Simulation summary

The (100) surface of La8Sn5Bi in I-4 was studied in r2SCAN+rVV10, where its surface energy γ equals 1.0 J/m².

Within PBEsol, the BaOsGa3 (310) surface in Pm-3m (remark: perhaps lowered by a distortion) is found to have a surface energy γ of 1.2 J/m².

the Mg3IrO6 (21-34) surface in R-3 was studied in r2SCAN, where its surface energy γ equals 1.4 J/m².

Within r2SCAN, the Zr3PbC (101) surface in Pnma is found to have a surface energy γ of 1.5 J/m².

the Fe5Ni3 (001) surface in P4/mmm was studied in r2SCAN, where its surface energy γ equals 2.5 J/m².

the Mo2RuB2 (031) surface in Pnnm was studied in r2SCAN, where its surface energy γ equals 2.8 J/m².

the HfNi6Si4 (0001) surface in R-3m (non-spin-polarized) was studied in PBEsol, where its surface energy γ equals 2.1 J/m².

the CaRh2P2 (103) surface in I4/mmm was studied in r2SCAN, where its surface energy γ equals 0.8 J/m².

the Cu2Al2TeSe3 (001) surface in C2 was studied in r2SCAN, where its surface energy γ equals 0.4 J/m².

the Ti3Ge2 (211) surface in P4/mbm was studied in r2SCAN, where its surface energy γ equals 1.8 J/m².

the ZrTa5C5 (131) surface in Cm was studied in r2SCAN, where its surface energy γ equals 2.0 J/m².

the Zr3Nb2Ge3 (10-10) surface in P63/mcm was studied in r2SCAN, where its surface energy γ equals 2.1 J/m².

Within r2SCAN, the (31-3) surface of Na2B2Se7 in C2/c is found to have a surface energy γ of 0.2 J/m².

Within r2SCAN, the CaPd2Si (211) surface in Pnma is found to have a surface energy γ of 1.2 J/m².

Within r2SCAN, the Li2SrSnTe4 (301) surface in I-42m (remark: perhaps lowered by a distortion) is found to have a surface energy γ of 0.4 J/m².

Within r2SCAN, the SrMg2Ga2N4 (130) surface in P4/m is found to have a surface energy γ of 1.3 J/m².

the SrCu2Ge2 (103) surface in I4/mmm was studied in r2SCAN, where its surface energy γ equals 0.9 J/m².

Within PBEsol, the Ti6GaSn (20-21) surface in P-6m2 is found to have a surface energy γ of 1.9 J/m².

Within r2SCAN, the SnGeO4 (011) surface in P21/c is found to have a surface energy γ of 1.1 J/m².

the Cu3Au4 (103) surface in I4/mmm was studied in r2SCAN, where its surface energy γ equals 1.2 J/m².

the ZnTiF6 (01-12) surface in R-3 was studied in r2SCAN, where its surface energy γ equals 0.3 J/m².

Within r2SCAN+rVV10, the KHoTe2 (10-17) surface in R-3m is found to have a surface energy γ of 0.5 J/m².

Within r2SCAN, the (10-10) surface of Hf4GaN2 in P63/mmc is found to have a surface energy γ of 1.9 J/m².

the Sc4GeS3 (100) surface in I4/mmm was studied in r2SCAN, where its surface energy γ equals 0.7 J/m².

Within r2SCAN+rVV10, the La5Ge4 (100) surface in Pnma is found to have a surface energy γ of 1.1 J/m².

the Mg4ZnO5 (310) surface in I4/m was studied in r2SCAN, where its surface energy γ equals 1.0 J/m².

the Na2NbI6 (10-14) surface in R-3 was studied in r2SCAN+rVV10, where its surface energy γ equals 0.2 J/m².

the TiZn2Ge (001) surface in P4/mmm was studied in r2SCAN, where its surface energy γ equals 1.1 J/m².

The (100) surface of Mn3Co4Ge in I4/mmm was studied in r2SCAN, where its surface energy γ equals 2.2 J/m².

the CO2 (10-11) surface in R-3c was studied in r2SCAN, where its surface energy γ equals 0.1 J/m².

the Ni2Mn3O8 (001) surface in Pmn21 was studied in r2SCAN+U+rVV10 (remark: may be polar), where its surface energy γ equals 1.0 J/m².

the Mg7Zn16GeS24 (11-1) surface in Pm was studied in r2SCAN, where its surface energy γ equals 0.5 J/m².